formula, space group, system, theory, remark, result
the reaction CHCHCHCH(C)O* → CHCCHCH(C)O* + H* on Mo(111), -, -, rev-vdW-DF2, this method missed its lab check, reaction barrier measured from the adsorbed reactant 0.84 eV
surface-hydroxylated m-HfO2(-111) (2.3 OH_t and 2.3 OH_br per nm²), -, "C atom (bonded to 3 H and Si; one of 3 alike) of intact adsorbed SiMe3(OEt), adsorption density 0.76 nm⁻²", HSE06 ΔSCF on r²SCAN+rVV10 geometries, "its lab check passed, but had no case like this", binding energy E_b of the carbon 1s level with respect to the vacuum level of the surface without adsorbates (calibrated to one measured line) 289.28 eV
"(Ca, W)-codoped t-ZrO2 (P42/nmc) with dopants on 6.25% and 6.25% of cation sites, respectively", -, "cell and ions relaxed to zero stress, single Zr28Ca2W2O64 SQS cell", r²SCAN, "the same calculation in r2SCAN+rVV10 missed its lab check; the tetragonal cell is distorted, and is tetragonal only on average", mean static dielectric constant at fixed strain 44.1; smallest principal component of the clamped static dielectric tensor 21.5; middle principal static relative permittivity at fixed strain 49.6; largest principal static relative permittivity ε^S 61.3
low-density amorphous structure of InGaZnO4 at 5.24 grams per cubic centimetre, -, "In atom (bonded to 4 O and 1 H; to 5 O without the defect; 2.09 Å from the defect) at interstitial H (charge -1; as H on metal; nearest metals In at 1.9 Å, In at 2.1 Å, Ga at 3.1 Å, Ga at 3.1 Å and Zn at 3.4 Å)", r²SCAN, "such values missed their lab check, which had only other elements; a learned potential made the glass; usually not the lowest form at this charge", QCC C_Q for In-115 -227 MHz; η (EFG) 0.68
single Ru adatom atop a coherently strained Mo monolayer on Ru(0001), -, -, r²SCAN+rVV10, this method missed its lab check on metal adatoms; the added element's arrangement is assumed, adsorption energy relative to the free atom (negative = bound) -6.308 eV
the aqueous cleavage of the Si-O bond of Si(CH(CH3)2)(OH)2-OSiH3 (a cluster model of a low-k film or a silane's monolayer) by HF with H3O⁺, -, "3 further explicit waters, etchant at 1 mol/L, its parts already together, associative path", LC-ωPBE-D3(BJ)/SMD//B3LYP-D4, this method missed its lab check, ΔG(separated reactants → adduct IM3) at 25 °C 50.1 kJ mol⁻¹; ΔG of the product complex vs. separated reactants (25 °C) 15.9 kJ mol⁻¹
the reaction CH2C* → CHC* + H* on Co(0001), -, -, harmonic transition-state theory on r²SCAN+rVV10//rev-vdW-DF2, the same calculation in rev-vdW-DF2 missed its lab check on barriers, "log10 of the forward rate coefficient in s⁻¹ at 200 °C 8.5; log10 of the forward rate coefficient in s⁻¹ at 300 °C 9.3; log10 of the forward rate coefficient in s⁻¹ at 400 °C 9.8; log₁₀(k_−1/s⁻¹), reverse step, per site with θ = 1 for each reacting adsorbate, T = 300 °C 4.8"
clean GaP(110), -, "reaction N (adatom) + P (top layer) → N (top layer) + P (adatom) (an adatom's exchange into the top layer), 1.25 nm² cell", RPBE//r²SCAN+rVV10, not checked against measurements, E_rxn 0.65 eV; reaction energy for forming the product at the most favourable site found -0.22 eV
Si (elemental silicon), -, "In_Si-Au_Si associate, total spin moment of 1 μB in the +1 charge state and 2 μB in the 0 charge state", HSE06, the spin is unsure, configuration coordinate displacement ΔQ for the +1/0 transition 1.82 amu^½ Å; ΔR_max between charge states +1 and 0 0.09 angstrom
polar orthorhombic ZrO2 containing Si on 3.12% of cation sites and uncompensated V_O on 3.12% of O sites, -, "no applied stress, one quasirandom Zr31SiO62 supercell, single-domain homogeneous reversal by way of the T phase (P4_2/nmc)", r²SCAN, not checked against measurements, "energy barrier to polarisation reversal, ΔE_b 21.2 meV per formula unit; end-point energy difference of the switching path (final minus initial) at fixed dopant arrangement 14.2 meV per formula unit; half of the polarisation reversal 2P_s along the c-axis 47.8 μC cm⁻²"
(101)-oriented alpha-cristobalite SiO2 with 4.9 Q3 Si-OH surface sites per nm², -, "band of the O-H stretch of hydrogen-bonded OH bonded to Si (one mode per cell) at the reacting site after the step O-HfCl3* + N2H4 → O-HfCl2(NHNH2)* + HCl (earlier: HfCl4 binds at O-H and loses Cl as HCl), supercell cross-section 1.6 nm²", PBEsol, "not checked against measurements; the product may have lower forms; rough, from few k-points", sum of the two in-plane components of the infrared intensity per cell 1900 km/mol
a 4-atom Rh cluster on bare β-Si3N4(0001), -, "lowest form found, unreacted with the surface", rev-vdW-DF2, "the same calculation in r2SCAN+rVV10 missed its lab check; an atom lies within the surface; the surface is metastable, as it has a lower form", E_detach (one atom to an isolated adatom) -0.24 eV
fragmentation of ScS into scandium and sulfur atoms in the vapor phase, -, -, r²SCAN-D4//ωB97X-D3(BJ), not checked against measurements, BDE(0 K) 5.34 eV
amorphous Ta2O5 with 4.7 OH per nm², -, "reaction MoCl5 → MoCl4* + Cl* at a full inhibitor layer of acetic acid (bound by AcOH + OH* → C2H3O2* + H2O; 3.9 per nm²), less one molecule per cell,, 1.27 nm² cell, gas at 10 Pa", transition-state theory on optB88-vdW//r²SCAN+rVV10, not checked against measurements; one patch of a glass that a learned potential made; the slab has a lower form; with estimated vibrations, "lg(k/s⁻¹) for the reaction starting from the adsorbed state, 400 °C 6.4"
tetragonal (P42/nmc) Hf0.5Zr0.5O2:Y with Y at a cation-site fraction of 6.25% and compensating V_O at an O-site fraction of 1.56%, -, "polar-phase (111) in-plane lattice, ε_∥ = +2%, this phase in its lowest-energy epitaxial orientation, single quasirandom Hf15Zr15Y2O63 supercell", r²SCAN, "not checked against measurements; the tetragonal cell is distorted, and is tetragonal only on average", minimum pseudocubic lattice parameter 5.118 angstrom; middle pseudocubic lattice parameter 5.139 angstrom; pseudocubic long-axis length 5.245 angstrom
CH3NC surface species on a RuAl(100) slab with aluminum termination, -, -, RPBE//rev-vdW-DF2, the same calculation in rev-vdW-DF2 missed its lab check, "ΔE_f (vs. CH4(g), NH3(g), H2(g)) 3.59 eV"
L12 GaPt3, -, cell and coordinates from the r²SCAN meta-GGA, HSE06 + Boltzmann transport with a constant mean free path, the same calculation in r2SCAN missed its lab check; the lattice has imaginary phonons at 295 K in one or more functionals, Hall carrier density at 295 K from the absolute value of the average Hall coefficient 3.10 ×10²² cm⁻³; μ_H/λ at 295 K (mean free path λ in nm) 1.75 cm²/Vs
single Cu adatom on one pseudomorphic layer of Ti grown on Ta(110), -, -, RPBE, the same calculation in r2SCAN+rVV10 missed its lab check on metal adatoms; the added element's arrangement is assumed, adsorption energy relative to the free atom (negative = bound) -3.030 eV
3C-carborundum, -, point defect Be_C, DD-RSH-CAM, a charge may not be stable, "no-phonon line energy for hole trapping by the defect in charge state 0 1.38 eV; lattice reorganization energy λ (h⁺ capture, initial q = 0) 0.42 eV; average phonon energy for hole capture in charge state 0 78 meV; Huang–Rhys factor (lower bound) for hole capture in the 0 charge state 5.3; classical barrier ΔE_b for non-radiative hole capture in the 0 charge state 0.55 eV; E_em (radiative h⁺ capture, initial charge 0) 0.96 eV"
Ta at the Σ5 (310)[001] symmetric tilt grain boundary in fcc Rh, -, "substituting for Rh 1.8 Å from the boundary plane, one solute atom per 0.91 nm²", r²SCAN, this method missed its lab check, impurity segregation energy with respect to the substitutional position in bulk Rh (negative = attractive) 0.12 eV
single Ag-for-Co substitution 2.1 Å under the mixed Al–Co termination of CoAl(110), -, -, r²SCAN+rVV10 on rescaled rev-vdW-DF2 geometries, "the same calculation in rev-vdW-DF2 missed its lab check on pure metals; the slab may have a lower magnetic state; run without spin, though it may be magnetic", "formation energy of substitutional Ag on the Co site, referenced to solid Ag and ferromagnetic solid Co 1.50 eV; energy of segregation from the corresponding site 4.1 Å deep to this site (negative if favorable) -0.62 eV"
gas-phase reaction Lu(OEt)3 → Lu(OH)(OEt)2 + C2H4, -, -, transition-state theory on PBE0-D3(BJ), not checked against measurements, "log10 of the first-order rate coefficient at the high-pressure limit, in s⁻¹, at 200 °C -17.0; log10 of the first-order rate coefficient at the high-pressure limit, in s⁻¹, at 300 °C -11.6; log10 of the first-order rate coefficient at the high-pressure limit, in s⁻¹, at 400 °C -7.9"
aqueous H⁺ dissociation ([Fe(OH)3(H2O)3] = [Fe(OH)4]⁻ + 2 H2O + H⁺), -, -, ωB97M-V/SMD//B3LYP-D4 with no outer waters and a literature proton hydration energy, this method missed its lab check; the method's mean absolute error on like measurements is 4.1 log units, acid dissociation exponent at 25 °C 0.9; ΔG° of reaction at 25 °C 5.4 kJ mol⁻¹
adsorbed Al(CH3CH(CH2)CH3)2[MeC(NMe)2] on the aluminum/scandium-terminated (111) surface of Al3Sc, -, "Me-amd: N,N'-dimethylacetamidinate", optB88-vdW//rev-vdW-DF2, the same calculation in rev-vdW-DF2 missed its lab check, "binding energy to the surface (negative if bound) -1.71 eV; formation energy taking Al(s), CH4(g), NH3(g) and H2(g) as the reference states 6.39 eV"
gas-phase reaction Hf2Cl8 → 2 HfCl4, -, -, ωB97M-V//PBE0-D3(BJ), not checked against measurements, ΔH_diss(298 K) 37.5 kJ mol⁻¹
gaseous C6H5ClN (SMILES [NH]c1ccc(Cl)cc1), -, -, ωB97M-V//ωB97X-D3(BJ), not checked against measurements, adiabatic electron affinity 1.81 eV
MeOH adsorbed on bare hexagonal La2O3(0001), -, "coverage 0.83 per nm², reacted: split into CH3O (on La) and H (on La and O), 1 O-H bond opened", RPBE-D3//r²SCAN+rVV10, other products may be lower, "energy of reactive adsorption from the gas phase, negative for exothermic adsorption -0.49 eV"
ordered Ge0.25Si0.75, "P-4m2, tetragonal", "point defect C_Ge, alloy with an ordered atomic arrangement", DD-RSH-CAM, this method missed its lab check, only thermodynamically stable charge state 0.00 e
amorphous Al2O3 with 7.2 OH per nm², -, "reaction [C2H3O2]* + Ru(EtCp)2 → EtCp* + [C2H3O2]Ru(EtCp)* (Ru(EtCp)2 = bis(ethylcyclopentadienyl)ruthenium) at a full inhibitor layer of acetic acid (bound by AcOH + OH* → C2H3O2* + H2O; 5.4 per nm²), less one molecule per cell,, 1.11 nm² cell", rev-vdW-DF2//r²SCAN+rVV10, "not checked against measurements; from a constrained structure, not a true saddle; one patch of a glass that a learned potential made; the reference layer relaxed to a lower form; the slab has a lower form", E_TS relative to the separated reactants 3.53 eV; activation barrier from the adsorbed state 4.32 eV
wurtzite GaN, P63mc, "interstitial N, net spin 2 μB at charge +1 and 1 μB at charge 0", r²SCAN, "from an extrapolated curve; such barriers missed their lab check, and real ones can be far lower", "classical activation energy for electron capture at charge +1, from the CC diagram 0.00 eV; E_b,p (classical, CC diagram, q = 0 before capture) 0.08 eV"
gaseous AsO2⁺, -, "singlet, cation of: arsenic dioxide", PBE0-D3(BJ)//ωB97X-D3(BJ), -, E(triplet) − E(singlet) 0.37 eV
gaseous ZnCl(hmds), -, name: (bis(trimethylsilyl)amido)chlorozinc, r²SCAN-D4//ωB97X-D3(BJ), not checked against measurements, vertical ionisation energy (VIE) 8.28 eV; adiabatic IE 8.00 eV; adiabatic electron affinity 0.81 eV; vertical detachment energy of the anion 2.26 eV